Compound & Space group & Case & measured & Theory & Formation energy from the elements [eV per atom] \\
\hline
orthorhombic Ge1 Hf1 Pt1 & Pnma, orthorhombic & - & - & PBEsol & -0.96 \\
NiGe3 & Cmce & - & - & r2SCAN & 0.06 \\
hexagonal C1 In1 Mg2 & P6$_3$/mmc, hexagonal & - & - & r2SCAN & 0.33 \\
rhombohedral Ca3 O5 Ti1 & R-3m, rhombohedral & - & - & r2SCAN & -3.31 \\
triclinic Cs6 Li1 Sn7 Tl5 & P1, triclinic & - & - & r2SCAN & -0.26 \\
monoclinic C1 Ta1 Ti2 & P2$_1$/m, monoclinic & spin-unpolarized & - & r2SCAN & -0.50 \\
ScSb3S6 & P4/mmm & - & - & r2SCAN+rVV10 & -0.50 \\
GaSnTaO6 & P21/c & - & - & r2SCAN+rVV10 & -2.44 \\
Sr2Mo2O5 & I4/mmm & - & - & r2SCAN & -2.47 \\
MgS & P-43m & - & MgS (rock-salt, Fm-3m): formation enthalpy = -351 kJ/mol (298 K) & r2SCAN & -1.44 \\
ZnGa(CN2)N & P3m1 & - & - & r2SCAN+rVV10 & -0.28 \\
Ta2VO6 & P42/mnm & - & - & HSE06 & -2.90 \\
monoclinic Hf2 O6 Sn1 & P2$_1$/c, monoclinic & - & - & r2SCAN+rVV10 & -3.19 \\
tetragonal Ag1 Mg2 Pd6 & P4$_2$/mnm, tetragonal & - & - & r2SCAN & -0.41 \\
monoclinic Au1 Se2 V1 & P2$_1$/m, monoclinic & - & - & r2SCAN+rVV10 & -0.58 \\
rhombohedral Ag2 As4 Fe3 Hf1 & R-3m, rhombohedral & - & - & r2SCAN+rVV10 & -0.17 \\